First-principles data

At the rev-vdW-DF2 level, Al(CH3)3 adsorbed on Mo(110) precovered with 14.3 Al per nm² (1.12 nm² cell) (remark: this method missed its lab check on clean surfaces; an adsorbed state may be short-lived) shows a surface binding energy of the adsorbate, E_b (negative if bound) of -0.65 eV and a change in adsorption energy relative to the clean surface (positive = weaker binding) of 1.21 eV.
At the PBEsol on HSE06 geometries level, the (Cuᵢ–La_Hf) defect complex in monoclinic hafnium oxide (charge -1, spin 1/2, about C1 symmetry, nucleus: O with 4 Hf at 2.08 to 2.32 Å and 1 Cu at 2.23 Å, 2.23 Å from the atom with the most spin) (remark: this charge is never the stable one) shows an a_iso(¹⁷O) of -54.3 MHz, an anisotropic ¹⁷O hyperfine coupling constant b (A∥ = a + 2b) of -11.5 MHz, an electric quadrupole interaction constant eQV_zz/h of O-17 of 1.45 MHz and a spin-up minus spin-down electron count in the atom's Voronoi cell of 0.084 electrons.
At the r2SCAN + one-dimensional multiphonon theory with HSE06 coupling level, Hg_Mg in rock-salt magnesium oxide (net magnetization 1 μB (q = -1), 0 μB (q = -2)) (remark: such values missed their lab check badly, and real capture can be far faster) shows a direct multiphonon electron capture cross-section at room temperature, charge state -1 of 5.3e-16 cm².
According to detailed balance with unit sticking on rev-vdW-DF2, CH₃N(CH₃)CHCH₂ on Al-terminated NiAl(100) (remark: this method missed its lab check on binding energies) has a log10 k_des (s⁻¹) at 200 °C of -6.0, a log10 k_des (s⁻¹) at 300 °C of -1.6 and a log10 k_des (s⁻¹) at 400 °C of 1.4.
At the r2SCAN ΔSCF on r2SCAN+rVV10 geometries level, a surface Zr atom (bonded to 6 O, and to Br of the adsorbate; 1.1 Å below the adsorbate-free surface's top heavy atom) beside intact adsorbed HBr on bare m-ZrO₂(1̄11) surface (at a coverage of 0.75/nm²) (remark: its lab check passed, but had no case like this; at best metastable, as a reacted form is lower; less sure for a transition metal in a compound) shows a Zr 3d5/2 BE shift from the substrate signal of 0.19 eV, an initial-state contribution to the Zr 3d5/2 core-level shift relative to the substrate peak of 0.17 eV and a screening component of the substrate-referenced zirconium 3d5/2 binding-energy shift of 0.02 eV.
According to optB88-vdW//rev-vdW-DF2, the reaction Cu(Me-amd)* → Cu* + Me-amd* on Al-terminated θ-CuAl2(001) precovered with 21.9 Cu per nm² (1.46 nm² cell, Me-amd: N,N'-dimethylacetamidinate) (remark: the same calculation in rev-vdW-DF2 missed its lab check on clean surfaces' barriers; the layer has a lower arrangement that the search missed; the barrier may be too high, as the path starts above the reactants' lowest state; the surface itself rearranges; counts from the reactant's rearranged layer; the top may be too high, as its layer is in a higher form than the reactant's; the layer is metastable) has an apparent activation energy relative to the gas-phase reactant of -3.73 eV.
According to r2SCAN+rVV10, a C atom (in C4H10AlO; bonded to H, O and 2 C) of the adsorbed product of the step Ge-H* + AlMe2(OiPr) → Ge-AlMe(OiPr)* + CH4 on germanium (100) surface in the 2×1 reconstruction with one hydrogen atom bonded to each dimer atom (at a coverage of 0.78/nm²) (remark: the product may have lower forms) has a C-H bond distance of 1.10 Å, a C-O bond distance of 1.42 Å, an internuclear distance of the carbon-carbon bond of 1.52 Å and a perpendicular height above the outermost heavy atom of the adsorbate-free substrate of 3.5 Å.
According to r2SCAN on HSE06 geometries, the (Zn_Al–C_N) defect complex in wurtzite aluminum nitride (charge -1, spin 1/2, about C3v symmetry, nucleus: N with 3 Al at 1.85 to 1.86 Å and 1 Zn at 2.00 Å, 3.3 Å from the atom with the most spin, mean of 3 alike) has a ¹⁴N quadrupole coupling constant e²qQ/h of 0.65 MHz and a spin-up minus spin-down electron count in the atom's Voronoi cell of 0.045 electrons.
At the PBEsol level, a random distribution of Nb on the Ta sublattice of Ta (tantalum) (Im3̄m) (6.0 defects per 100 lattice sites) shows a typical Nb–Nb nearest-neighbor distance of 3.59 Å, a typical separation of Nb from its nearest Ta neighbour of 2.82 Å and a typical Ta–Ta nearest-neighbor distance of 2.83 Å.
According to HSE06 on r2SCAN geometries, a Ga atom (neighbours O at 1.84, 1.92, 1.92 and 2.13 Å; H at 1.70 Å; nearest metal Zn at 3.08 Å; 1.69 Å from the defect) at an O vacancy holding one H (charge 0; as H on metal; the missing O was bonded to 1 In, 1 Ga and 1 Zn; nearest metals Ga at 1.7 Å, Zn at 1.9 Å, In at 2.5 Å, In at 3.7 Å and In at 3.9 Å) in amorphous In-Ga-Zn oxide (In:Ga:Zn = 2:1:1) (remark: a learned potential made the glass; it may ionize in a larger cell; this form is never the stable one in HSE06) has a s-orbital spin population in the atom's PAW sphere of 0.015 electrons, a p contribution to the atom's net spin in its projector augmented-wave (PAW) sphere of 0.020 electrons and an on-site d spin population (PAW sphere) of 0.004 electrons.
At the RPBE//rev-vdW-DF2 level, HCHO(ads) → HCO(ads) + H(ads) on ε-TaN(101̄1) (N termination) (remark: not checked against measurements) shows an energy of reaction with all species adsorbed separately of -0.60 eV.
According to HSE06, Ta migration by the interstitial mechanism in α-Al2O3 (R-3c) (path: the lowest for long-range travel along one line, charge +2) (remark: not checked against measurements) has a migration barrier of 2.84 eV.
At the rev-vdW-DF2 level, the band of the Ga-O stretch of O bonded to Ga and Si (one mode per cell) at the reacting site before the step O-H* + O-SiH2(NEt2)* → (O)2SiH2* + HNEt2 (earlier: SiH2(NEt2)2 binds at O-H and loses NEt2 as HNEt2) on amorphous InGaZnO4 with 6.9 OH per nm² (1.2 nm² cell) (remark: one small patch, and a learned potential made the glass) shows a mean bond distance of the stretching bonds of 1.817 Å.
According to rev-vdW-DF2, the band of the symmetric C-H stretch of CH3 bonded to Si (3 modes per cell) at the reacting site after the step SiMe3(NMe2) → SiMe3* + NMe2* on bare Cu(111) surface (in-plane cell area of 0.9 nm²) (remark: not checked against measurements; the product may have lower forms) has a per-cell infrared absorption intensity for light polarized normal to the surface of 7.4 km/mol.
According to r2SCAN, Fe migration by the vacancy mechanism in ZrC (Fm-3m) (on C's site, paired with a vacancy of C) has a net Bader charge of the Fe atom in the transition state of -0.60 e, a magnetic moment of Fe at the transition state of 2.12 μB, a transition-state relaxation volume of 18.2 Å3, a closest Fe-C contact in the saddle-point configuration of 1.88 Å and a closest Fe-Zr contact in the saddle-point configuration of 2.45 Å.
At the ωB97M-V/SMD//B3LYP-D4 level, H₃PO₄-mediated Hf–O bond scission in the HfO₂ model cluster HfF₃-OHf(OH)₃ in water (pathway with the entering group first bound to the metal, at 1 M etchant with 3 more explicit waters) (remark: this method missed its lab check; the change with temperature is unreliable; the metal has fewer neighbors than in many solids, so may react far more easily than its film; the metal may hold too few waters; ωB97M-V's barriers on metals are below measured ones; forms with a further bridge, which can be much lower, were left out) shows a ΔG‡(80 °C, largest rise from reactants or any earlier minimum) of 53.4 kJ mol⁻¹, a decadic logarithm of the Eyring–Polanyi rate per bond in s⁻¹ at 80 °C with etchant at 1 mol dm⁻³ of 5.0, a ΔG‡(160 °C, largest rise from reactants or any earlier minimum) of 53.8 kJ mol⁻¹ and a decadic logarithm of the Eyring–Polanyi rate per bond in s⁻¹ at 160 °C with etchant at 1 mol dm⁻³ of 6.5.
At the r2SCAN level, polar orthorhombic (Pca21) HfO₂ with Sc on 6.25% of the cation sites and compensating vacancies on 1.56% of the O sites (Hf₃₀Sc₂O₆₃ SQS (one configuration), (111) film strained biaxially by 0%, collective polarization reversal, anions crossing the cation planes, Pbcm-mediated) (remark: the same calculation in r2SCAN+rVV10 missed its lab check; real films switch at far lower fields) shows an E_c,int from the path's maximum slope, forward direction of 19.2 MV/cm and a backward intrinsic coercive field (maximum-slope estimate from the switching path) of 19.0 MV/cm.
At the HSE06 ΔSCF on r2SCAN geometries level, an In atom (with a share of the trapped electrons; neighbours O at 2.08, 2.10, 2.15 and 2.20 Å; nearest metal In at 2.77 Å; 2.77 Å from the defect) at interstitial H (charge -1; as a hydroxyl; nearest metals Ga at 2.5 Å, In at 2.5 Å, In at 2.7 Å, In at 2.7 Å and In at 2.8 Å) in amorphous In-Ga oxide (In:Ga = 1:1) (remark: not checked against measurements; a learned potential made the glass; it may ionize in a larger cell; metals trap two of the electrons, and in HSE06 such forms are almost never as stable as charge +1; includes a lasting rearrangement of the glass; without the cell's charged background, about 0.2 eV higher per unit of positive charge) shows an In 3d core-level shift (CLS) from the mean In binding energy in the pristine film of -0.39 eV.
According to PW6B95-D3(BJ)//ωB97X-D3(BJ), the gas-phase addition reaction between MoO₂(acac)2 and NH₃ that gives Mo(NH₂O)(acac)2(OH) (acac: acetylacetonate) (remark: not checked against measurements) has an activation enthalpy at 298 K relative to the separated reactants on the triplet surface of 278.7 kJ mol⁻¹.
At the optB86b-vdW on r2SCAN geometries level, Ta_Si in NiSi₂ (nickel disilicide) (Fm3̄m) (chemical-potential range limited by precipitation of the pure elements or by vacancies forming spontaneously, without other compounds as competing phases) (remark: not checked against measurements) shows a solution energy of Ta under Ni-rich conditions, relative to bulk Ta of 0.26 eV and a solution energy of Ta under Si-rich conditions, relative to bulk Ta of 0.75 eV.
At the rev-vdW-DF2 level, solid Hf(C12H24N3)2Cl2 (C12H24N3 has SMILES CC(C)N=C([N-]C(C)C)N1CCCCC1) (molecular solid in P1̄, primitive cell of 2 formula units, assumed to pack like the corresponding titanium compound) shows a mean bond length ⟨d(Hf–Cl)⟩ of 2.436 Å, a mean bond length ⟨d(Hf–N)⟩ of 2.199 Å, a shortest intermolecular H···H distance of 2.09 Å, a min. intermol. Cl-H dist. of 2.71 Å and a min. intermol. C-H dist. of 2.77 Å.
According to optB88-vdW//rev-vdW-DF2, the reaction SiHCl3* → SiCl3* + H* on Si-terminated Mo3Si(110) precovered with 3.7 N(CH3)2 per nm² (1.35 nm² cell) (remark: the same calculation in rev-vdW-DF2 missed its lab check on clean surfaces' barriers; the layer rearranges into a higher form than its reference, and a lower one may exist; the search may have missed a lower arrangement of the layer) has a forward barrier E_a,fwd, referenced to the adsorbed reactant of 0.54 eV.
At the r2SCAN on HSE06 geometries level, the (Hᵢ–W_Hf) defect complex in HfZrO₄ (HZO) (Pc) (polar orthorhombic phase, Hf and Zr in alternate (001) planes, charge 0, spin 1/2, about C1 symmetry, nucleus: H with 1 W at 1.65 Å and 1 Zr at 2.39 Å, part of the defect, 1.65 Å from the atom with the most spin) shows a ¹H isotropic hyperfine coupling constant of -61.1 MHz, a ¹H dipolar hyperfine coupling T (A∥ = a_iso + 2T) of 9.68 MHz and a spin-up minus spin-down electron count in the atom's Voronoi cell of -0.014 electrons.
According to LAK on r2SCAN geometries, Br-doped ZnSe (F-43m, 6.25% of Se sites substituted, 1.4×10²¹ cm⁻³) (regularly spaced neutral dopants, constrained to the pristine r2SCAN cell, no SO coupling) (remark: not checked against measurements) has a calculated E_C − E_V of the undoped host of 2.324 eV.